First-principles data

DFT-r2SCAN predicts that Zn3Ag (space group Pmmn) has a dip position in the reflection spectrum of 720 nm and a reflectivity at the bottom of the spectral dip of 52 %.
DFT-r2SCAN gives Mn6NiPt (space group P4/mmm) a dip position in the reflection spectrum of 650 nm and a reflectivity at the bottom of the spectral dip of 50 %.
DFT-r2SCAN predicts that Co3WTi4 (space group P4/mmm) has a dip position in the reflection spectrum of 600 nm and a reflectivity at the bottom of the spectral dip of 51 %.
DFT-r2SCAN gives fluorite-type niobium dihydride (space group Fm-3m) a dip position in the reflection spectrum of 560 nm and a reflectivity at the bottom of the spectral dip of 44 %.
DFT-r2SCAN gives GaZn2Sc2 (space group P4/mbm) a dip position in the reflection spectrum of 600 nm and a reflectivity at the bottom of the spectral dip of 49 %.
r2SCAN+rVV10 gives PtCuRbSe3 (space group P21/m) a dip position in the reflection spectrum of 490 nm and a reflectivity at the bottom of the spectral dip of 26 %.
DFT-r2SCAN predicts that Au2Ag2Ca3 (space group Cmmm) has a dip position in the reflection spectrum of 580 nm and a reflectivity at the bottom of the spectral dip of 55 %.
DFT-r2SCAN predicts that Au4LaSr (space group Immm) has a dip position in the reflection spectrum of 400 nm and a reflectivity at the bottom of the spectral dip of 27 %.
DFT-r2SCAN gives L10 martensite GaFeNi2 a dip position in the reflection spectrum of 720 nm and a reflectivity at the bottom of the spectral dip of 44 %.
DFT-r2SCAN predicts that Zn4CuSr2Si3 (space group P-4m2) has a dip position in the reflection spectrum of 740 nm and a reflectivity at the bottom of the spectral dip of 39 %.
DFT-r2SCAN gives Ag2CuGeSe4 (space group I-4) a dip position in the reflection spectrum of 500 nm and a reflectivity at the bottom of the spectral dip of 19 %.
DFT-r2SCAN gives GaZn2CoLa (space group P4/mmm) a dip position in the reflection spectrum of 470 nm and a reflectivity at the bottom of the spectral dip of 44 %.
DFT-r2SCAN predicts that EuGe2-type barium disilicide has a dip position in the reflection spectrum of 430 nm and a reflectivity at the bottom of the spectral dip of 38 %.
DFT-r2SCAN predicts that CaScPt2Ga (space group I-4m2) has a dip position in the reflection spectrum of 440 nm and a reflectivity at the bottom of the spectral dip of 34 %.
DFT-r2SCAN predicts that HfAg2Zn9 (space group R-3m) has a dip position in the reflection spectrum of 520 nm and a reflectivity at the bottom of the spectral dip of 56 %.
DFT-r2SCAN gives GaZn2Mg3Y3 (space group P-62m) a dip position in the reflection spectrum of 400 nm and a reflectivity at the bottom of the spectral dip of 51 %.
r2SCAN+rVV10 gives Y2La3Se6 (space group R-3m) a dip position in the reflection spectrum of 700 nm and a reflectivity at the bottom of the spectral dip of 7 %.
DFT-r2SCAN gives Sc2PtSi (space group Amm2) a dip position in the reflection spectrum of 450 nm and a reflectivity at the bottom of the spectral dip of 40 %.
DFT-r2SCAN predicts that PtZr3C (space group Cmcm) has a dip position in the reflection spectrum of 390 nm and a reflectivity at the bottom of the spectral dip of 35 %.
DFT-r2SCAN gives Zn2Co4Fe (space group Cmmm) a dip position in the reflection spectrum of 410 nm and a reflectivity at the bottom of the spectral dip of 50 %.
DFT-r2SCAN gives NiCu2Si (space group P4/mmm) a dip position in the reflection spectrum of 720 nm and a reflectivity at the bottom of the spectral dip of 54 %.
DFT-r2SCAN gives Al2Sc (space group P63/mmc) a dip position in the reflection spectrum of 430 nm and a reflectivity at the bottom of the spectral dip of 52 %.
DFT-r2SCAN gives LaNb2Ge2 (space group I4/mmm) a dip position in the reflection spectrum of 470 nm and a reflectivity at the bottom of the spectral dip of 49 %.
DFT-r2SCAN predicts that Al9NiSr (space group P63/mmc) has a dip position in the reflection spectrum of 700 nm and a reflectivity at the bottom of the spectral dip of 66 %.
DFT-r2SCAN gives Ir2ScY (space group P4/mmm) a dip position in the reflection spectrum of 420 nm and a reflectivity at the bottom of the spectral dip of 32 %.
DFT-r2SCAN predicts that PdY2La (space group P4/mmm) has a dip position in the reflection spectrum of 540 nm and a reflectivity at the bottom of the spectral dip of 55 %.
DFT-r2SCAN predicts that Zn3Ag2Cu2 (space group C2/m) has a dip position in the reflection spectrum of 440 nm and a reflectivity at the bottom of the spectral dip of 55 %.
DFT-r2SCAN predicts that GaZn4Au3 (space group P4/mmm) has a dip position in the reflection spectrum of 680 nm and a reflectivity at the bottom of the spectral dip of 74 %.
DFT-r2SCAN gives MgAgAs (space group F-43m) a dip position in the reflection spectrum of 450 nm and a reflectivity at the bottom of the spectral dip of 32 %.
DFT-r2SCAN gives Cu2Pt2La3Ge4 (space group Immm) a dip position in the reflection spectrum of 410 nm and a reflectivity at the bottom of the spectral dip of 37 %.
DFT-r2SCAN predicts that SnGaAg4 (space group Imma) has a dip position in the reflection spectrum of 520 nm and a reflectivity at the bottom of the spectral dip of 64 %.
DFT-r2SCAN gives Zr4C2PS (space group P-6m2) a dip position in the reflection spectrum of 540 nm and a reflectivity at the bottom of the spectral dip of 37 %.